DFT results

At the GGA-PBEsol level, Na2SeO4 in I-42m (on the lattice of Na2TeO4) shows a static dielectric constant ε_0 of 4.7.
According to GGA-PBEsol, monoclinic ClHNa2O in #11 has a static dielectric constant ε_0 of 7.2.
According to r²SCAN, rhombohedral magnesium aluminum indium oxide (Mg2AlIn3O8) in #166 (on the lattice of Mg2AlGa3O8) has a static dielectric constant ε_0 of 7.3.
According to GGA-PBEsol, monoclinic rubidium potassium thallium iodide (RbK3Tl2I6) in #5 has a static dielectric constant ε_0 of 9.7.
According to GGA-PBEsol, LiNbO3-type lithium tantalate (+1.6% biaxial strain in the (10-10) plane, other dimensions held) has a static dielectric constant ε_0 of 42.3. Experiment gives unstrained LiTaO3 (R3c) a static permittivity of 42 (single crystal, X-cut 112° Y-propagation SAW substrate).
According to r²SCAN, monoclinic indium copper tin sulfide (InCuSnS3) in #11 (remark: doubtful) has a static dielectric constant ε_0 of 34.5.
At the GGA-PBEsol level, orthorhombic NaSeTeY in #24 (-1.6% biaxial strain in the (001) plane) (remark: doubtful: it relaxed to a cell whose proportions differ from the given one's by over 8%) shows a static dielectric constant ε_0 of 11.5.
At the GGA-PBEsol level, Sc2TiO5 in Cmcm shows a static dielectric constant ε_0 of 22.1.